[PBEsol ΔSCF on r2SCAN+rVV10 geometries] clean TiN(100), S atom (in SH; bonded to H, and to 2 Ti of the surface) of the adsorbed product of the step H2S → SH* + H* (H2S dissociates at a bond to H), θ = 0.86 nm⁻² (remark: its lab check passed, but had no case like this; the product may have lower forms): core-level S 2p3/2 binding energy (from the Fermi level, calibrated to one measured line) = 161.80 eV
[HSE06 ΔSCF on r2SCAN+rVV10 geometries] bare β-Si3N4 (0001) surface, C atom (in C4H11NSi; bonded to 2 H and Si, and to Si of the surface) of reacted SiMe3(NMe2) (split into C4H11NSi (on N and Si), H (on N) and CH3 (on Si)), θ = 0.67 nm⁻² (remark: not checked against measurements; the surface is metastable, as it has a lower form; other products may be lower): core-level C 1s binding-energy shift (relative to C bonded to 3 H and Si in gaseous SiMe3(NMe2)) = -0.08 eV
[HSE06 hybrid DFT] 4H-carborundum, Nb replacing Si (Nb_Si), most stable geometry for each charge state (remark: not checked against measurements): transition level above the valence band top at a hydrostatic volume change of -1.5% (0/-1) = 2.830 eV, transition level above the valence band top at a hydrostatic volume change of +1.5% (0/-1) = 2.778 eV, transition level above the valence band top at -2% biaxial strain in the (001) plane (0/-1) = 2.846 eV, transition level above the valence band top at +2% biaxial strain in the (001) plane (0/-1) = 2.609 eV, transition level above the valence band top at -1% strain under uniaxial stress along [100] in the most favourable orientation (0/-1) = 2.782 eV, transition level above the valence band top at +1% strain under uniaxial stress along [100] in the most favourable orientation (0/-1) = 2.764 eV
[PBEsol on HSE06 geometries] monoclinic hafnium dioxide, Nb–S defect pair (Nb_Hf–S_O), charge -1, spin 1, on the O site with 3 Hf at a mean 2.08 Å, about C1 symmetry, nucleus: Hf with 6 O at 2.03 to 2.26 Å and 1 S at 2.53 Å, 3.48 Å from the atom with the most spin (remark: hardly checked against measurements for such a metal; the isotropic part lacks core polarization): isotropic ¹⁷⁷Hf hyperfine coupling a = 16.3 MHz, axial ¹⁷⁷Hf hyperfine coupling b (A∥ = a + 2b) = 0.46 MHz
[RPBE ΔSCF on r2SCAN+rVV10 geometries] W(110)-(2×1) with 0.5 ML of O in threefold hollow sites, F atom (in F5Mo; bonded to Mo; F-Mo 1.82 Å) of reacted MoF6 (split into F5Mo (on O and W) and F (on W)), θ = 0.88 nm⁻² (remark: its lab check passed, but had no case like this; other products may be lower): core-level F 1s binding energy (from the Fermi level, calibrated to one measured line) = 684.43 eV
[HSE06 hybrid DFT] interstitial hydrogen near the interface of SiO2 on (001) Si under a biaxial compression of 1.5%, 1.4 Å from interface 1 in a-SiO2, bonded to 1 Si for q = +1 and to 1 O for q = -1 (remark: one site in one model; shallow levels aren't counted): stable charge across the gap of Si = 1 e
[r2SCAN-D4/SMD//B3LYP-D4 with no outer waters] aqueous conversion of [V(C2H4O2)(OH)(H2O)4]²⁺ (octahedral, triplet, ligand bound by 1 carboxyl O, protonated at carboxyl O) to [V(C2H3O2)(H2O)5]²⁺ (capped trigonal prismatic, triplet, ligand bound by 2 carboxyl O), balanced by liquid water; ligand, in any protonation state: acetate (remark: not checked against measurements): standard Gibbs energy change at 25 °C = 5.2 kJ/mol
[transition-state theory on RPBE] single Ru atom adsorbed at a close-packed step of Ni(100) (remark: the same calculation in r2SCAN+rVV10 missed its lab check on barriers; the adatom is metastable, as it's lower once it enters or rearranges the surface; the prefactor is assumed, and may be tenfold off): rate per path of descending the step by exchange (25 °C) = 12 s⁻¹, rate per path of descending the step by exchange (100 °C) = 2300 s⁻¹, rate per path of descending the step by exchange (250 °C) = 930000 s⁻¹, rate per path of descending the step by exchange (400 °C) = 2.6e+07 s⁻¹
[r2SCAN on HSE06 geometries] wurtzite aluminium nitride [P63mc], Ga–H defect pair (Ga_Al–H_i), charge 0, spin 1/2, about Cs symmetry, nucleus: Al with 4 N at 1.88 to 1.90 Å, 3.97 Å from the atom with the most spin (remark: this charge is never the stable one; the isotropic part lacks core polarization): isotropic ²⁷Al hyperfine coupling a = 27.9 MHz, axial ²⁷Al hyperfine coupling b (A∥ = a + 2b) = 2.82 MHz
[PW6B95-D3(BJ)//ωB97X-D3(BJ)] gas-phase ligand exchange Sc(acac)3 + BH3 → ScH(acac)2 + BH2OC(CH3)(CHC(CH3)(O)), acac: acetylacetonate (remark: not checked against measurements): reaction enthalpy at 298 K = 65.5 kJ/mol
[rev-vdW-DF2] bare Rh(111) surface, ordered monolayer of the alkyne C8H6 (R-C≡CH → RCC* + ½ H2, R = phenyl), Γ = 4.02 molecules nm⁻², 2/cell (remark: this kind of calculation missed its lab check): monolayer thickness (from the uncoated surface's top atom to the molecules', not counting H) = 5.8 Å
[HSE06 hybrid DFT] tetragonal lead titanium oxide, Ar interstitial (Ar_i) (remark: the carriers may be the host's own; a lower state may be missing; a charge may not be stable; the host's gap is unsure; the guest may have taken a host atom's site; this method missed its lab check): transition level above valence band (+4/+2) = 0.27 eV, transition level below conduction band (+4/+2) = 2.85 eV
[LAK on r2SCAN geometries] amorphous In-Ga-O with In:Ga = 3:1, O atom (bonded to 2 In and 1 Ga at 1.86 to 2.18 Å), quenched structure 8, no defects (remark: such values missed their lab check; a learned potential made the glass): quadrupole coupling C_Q of ¹⁷O = 3.68 MHz
[HSE06 hybrid DFT] near-interface V_Si at SiO2/4H-SiC(1-100), 2.8 Å into the 4H-SiC from interface 1, at a site bonded to 4 C, Fermi level at the VBM of 4H-SiC, against Si (remark: one site in one model; not checked against measurements): formation energy (charge -1) = 9.42 eV, formation energy (charge -2) = 11.70 eV, formation energy (charge -3) = 14.59 eV, formation energy (charge -4) = 18.11 eV
[r2SCAN+rVV10] carbon-doped oxide (SiCOH) with one CH3 for every three Si (amorphous Si30C10O55H30 model), reaction Si-O + CH3OH → Si-OCH3 + H-O of one molecule with one Si-O bond, 3-bond average, typical sites (remark: barely checked against measurements; the glass is a bond-switching model; probably about 0.2 eV too low, to judge by coupled cluster on molecules): transition-state energy (relative to the free gas and the empty glass) = 1.44 eV, activation barrier (from the molecule's lowest state beside the bond) = 1.76 eV
[r2SCAN with a full core hole] amorphous InGaZnO4 (cooled at 3 K/ps), O atom (of a hydroxyl; neighbours Ga at 1.95 Å (which has 5 O), In at 2.12 Å (6 O); H at 0.982 Å; 0.98 Å from the defect) at interstitial H (charge +1; as a hydroxyl; nearest metals Ga at 2.3 Å, Ga at 2.6 Å, In at 2.8 Å, Zn at 2.9 Å and In at 3.0 Å), 1 eV broadening, energy scale calibrated to ZnO's measured peak (remark: such values missed their lab check; a learned potential made the glass; includes a lasting rearrangement of the glass): onset of the O K-edge absorption (where the cross-section reaches 0.25 Mb) = 533.43 eV, centroid of the O K-edge absorption (over 528 to 548 eV) = 539.68 eV, peak energy of the O K-edge absorption (1st of 2 peaks) = 535.5 eV, peak energy of the O K-edge absorption (2nd of 2 peaks) = 538.4 eV